DFT results

Compound  Space group  System  Functional  Remark  Result
4H hexagonal silver  -  Zn$_{Ag}$ defect (site 2 of 2), 1 in 36  MS1  -  mean density of states in a window of roughly ±0.4 eV centred on E$_{F}$ 0.257 states/eV per atom
V$_{2}$W$_{3}$CN$_{4}$  P3m1, no. 156  neutral vanadium-on-W antisite defect (site 3 of 3), 40-atom cell  BEEF-vdW  doubtful: the average over energy may be far from the value at the Fermi level itself, and can even change the other way  mean density of states in a window of roughly ±0.4 eV centred on E$_{F}$ 0.395 states/eV per atom
Ti$_{2}$Al  P$\bar{6}$2m, no. 189  -  r2SCAN meta-GGA  -  mean density of states in a window of roughly ±0.4 eV centred on E$_{F}$ 0.731 states/eV per atom
Mg$_{3}$Pt$_{3}$In$_{2}$  P6$_{3}$/mcm, no. 193  Mg$_{In}^{×}$ defect, 32-atom cell  r²SCAN-L  -  mean density of states in a window of roughly ±0.4 eV centred on E$_{F}$ 0.364 states/eV per atom
FeCo$_{5}$  P$\bar{6}$2m, no. 189  Mn$_{Fe}$ defect, 1 in 6  r2SCAN meta-GGA  -  mean density of states in a window of roughly ±0.4 eV centred on E$_{F}$ 0.959 states/eV per atom; spin polarization near E$_{F}$ -72.00 %; total magnetic moment per cell 67.83 Bohr magnetons; largest local magnetic moment (spin contribution) 3.335 Bohr magnetons
Ba2RuIrGa6  Fm-3m  Sn substituting for Ga, 1 in 24  HSE06 hybrid DFT  doubtful: this method may have relaxed the cell to another structure than the given one  mean density of states in a window of roughly ±0.4 eV centred on E$_{F}$ 0.227 states/eV per atom
Mn$_{2}$Pd$_{3}$Ag$_{4}$Au$_{2}$  C2/m, no. 12  -  HSE06 hybrid DFT  -  mean density of states in a window of roughly ±0.4 eV centred on E$_{F}$ 0.266 states/eV per atom; spin polarization near E$_{F}$ -14.02 %; largest local magnetic moment (spin contribution) 4.510 Bohr magnetons
NaZr$_{2}$AsTe$_{2}$  R$\bar{3}$m, no. 166  -  rev-vdW-DF2  -  mean density of states in a window of roughly ±0.4 eV centred on E$_{F}$ 0.322 states/eV per atom
Ba2Au4Ga3Sn  P-4m2  -  r2SCAN meta-GGA  -  mean density of states in a window of roughly ±0.4 eV centred on E$_{F}$ 0.452 states/eV per atom
ordered Sn$_{0.5}$Si$_{3}$Ge$_{2.5}$C  R3m, no. 160  Ga$_{Si}$ defect (site 5 of 6), 1 in 18  HSE06 hybrid DFT  -  mean density of states in a window of roughly ±0.4 eV centred on E$_{F}$ 0.070 states/eV per atom
HfNb$_{7}$Al$_{2}$C$_{6}$  P3m1, no. 156  -  DFT (PBEsol)  -  mean density of states in a window of roughly ±0.4 eV centred on E$_{F}$ 0.243 states/eV per atom; shear modulus (VRH average) 157.8 GPa; E$_{VRH}$ 383.3 GPa; elastic stiffness c11 445.0 GPa; elastic stiffness c12 123.1 GPa; elastic stiffness c13 129.7 GPa
ZrTa$_{4}$C$_{5}$  I4/mmm, no. 139  Va$_{Ta}^{×}$ defect (site 1 of 2), 50-atom cell  HSE12s  -  mean density of states in a window of roughly ±0.4 eV centred on E$_{F}$ 0.218 states/eV per atom
B2 YAg  -  Va$_{Y}^{×}$ defect, 32-atom cell  r2SCAN meta-GGA  -  mean density of states in a window of roughly ±0.4 eV centred on E$_{F}$ 0.702 states/eV per atom
Fe$_{3}$Co$_{4}$Pt$_{3}$Ni$_{2}$  Pm, no. 6  Cu$_{Ni}$ defect (13-fold site), 1 in 6  DFT (PBEsol)  -  mean density of states in a window of roughly ±0.4 eV centred on E$_{F}$ 1.038 states/eV per atom; spin polarization near E$_{F}$ -40.55 %; total magnetic moment per cell 51.08 Bohr magnetons; largest local magnetic moment (spin contribution) 2.792 Bohr magnetons
Sc$_{4}$NS  C2/m, no. 12  Br$_{S}$ defect, 1 in 6  HSE06 hybrid DFT  -  mean density of states in a window of roughly ±0.4 eV centred on E$_{F}$ 0.460 states/eV per atom
SnGe$_{5}$Si$_{8}$  R3m, no. 160  -  DFT (PBEsol)  -  mean density of states in a window of roughly ±0.4 eV centred on E$_{F}$ 0.107 states/eV per atom
TiMnTe$_{8}$  P422, no. 89  -  r2SCAN meta-GGA  -  mean density of states in a window of roughly ±0.4 eV centred on E$_{F}$ 0.432 states/eV per atom; spin polarization near E$_{F}$ 31.91 %; largest local magnetic moment (spin contribution) 4.249 Bohr magnetons
Mo3Ir  Pm-3n  Pb substituting for Ir, 1 in 8  HSE06 hybrid DFT  -  mean density of states in a window of roughly ±0.4 eV centred on E$_{F}$ 0.812 states/eV per atom
hcp ruthenium  -  As$_{Ru}$ defect, 1 in 36  HSE06 hybrid DFT  -  mean density of states in a window of roughly ±0.4 eV centred on E$_{F}$ 0.629 states/eV per atom
MnRhP  P31m, no. 157  Cu$_{Rh}$ defect, 1 in 9  HISS  -  mean density of states in a window of roughly ±0.4 eV centred on E$_{F}$ 0.299 states/eV per atom; spin polarization near E$_{F}$ -11.92 %; total magnetic moment per cell 33.02 Bohr magnetons; largest local magnetic moment (spin contribution) 4.102 Bohr magnetons
TiAgCu$_{4}$  F$\bar{4}$3m, no. 216  -  DFT-LDA  -  mean density of states in a window of roughly ±0.4 eV centred on E$_{F}$ 0.611 states/eV per atom
TiTaTe  P4/nmm, no. 129  -  vdW-DF-cx  -  mean density of states in a window of roughly ±0.4 eV centred on E$_{F}$ 0.706 states/eV per atom
HfPtPd$_{2}$Te$_{8}$  P3m1, no. 156  Pd$_{i}^{×}$ defect, 36-atom cell  DFT (PBEsol)  -  mean density of states in a window of roughly ±0.4 eV centred on E$_{F}$ 0.446 states/eV per atom
Sc$_{5}$CSe$_{4}$  I4/m, no. 87  Sc$_{i}^{×}$ defect, 30-atom cell  r2SCAN meta-GGA  -  mean density of states in a window of roughly ±0.4 eV centred on E$_{F}$ 0.463 states/eV per atom